Calculations on a neutral Cu interstitial in MnSb4Se7 [C2/m] (36-atom cell, from the pure elements) with r2SCAN+rVV10 (remark: not the ground state; doubtful: it includes the strain energy of another functional's geometry) yield a formation energy E_f of 0.71 eV.
Calculations on neutral antisite Ti on the Al sublattice (Ti_Al) (site 1 of 3) in Ti2Cu3Al3 [Pmmm] (32-atom cell, from the pure elements) with HSE06 (remark: doubtful: it includes the strain energy of another functional's geometry) yield a formation energy E_f of 1.06 eV.
With r2SCAN+D3(BJ), we obtain for a neutral In-site vacancy (V_In) in InAl2NP2 [Imm2] (30-atom cell, from the pure elements) (remark: doubtful: it includes the strain energy of another functional's geometry) a formation energy E_f of 4.82 eV.
With LAK, we obtain for a neutral Se-site vacancy (V_Se) in Sc2BiSe [R3m] (28-atom cell, from the pure elements) (remark: doubtful: it includes the strain energy of another functional's geometry) a formation energy E_f of 4.25 eV.
With PBEsol, we obtain for a neutral Ge-on-C antisite in Hf4C2SiGe [P-6m2] (32-atom cell, from the pure elements) a formation energy E_f of 3.73 eV.
Calculations on a neutral O interstitial defect (O_i) in NbPt [P4/mmm] (32-atom cell, Nb-rich) with HSE06 (remark: doubtful: it includes the strain energy of another functional's geometry) yield a formation energy E_f of -1.46 eV.
With HSE06, we obtain for a neutral Te-site vacancy (V_Te) (site 3 of 3) in Sc5SbTe5 [P-1] (33-atom cell, from the pure elements) (remark: doubtful: it includes the strain energy of another functional's geometry) a formation energy E_f of 4.00 eV.
With PBEsol, we obtain for a neutral Zr-site vacancy (V_Zr) (6-fold site) in Zr3N4 (trizirconium tetranitride) [R-3m] (28-atom cell, N-rich) (remark: doubtful) a formation energy E_f of 6.43 eV.